DFT results

gaseous B2H6, name: diborane
functional: ωB97X-D3(BJ)
B-B distance: 1.756 Å
shortest B-H distance: 1.191 Å

gaseous B2H6⁺, doublet, cation of: diborane
functional: ωB97X-D3(BJ)
B-B distance: 1.588 Å
shortest B-H distance: 1.176 Å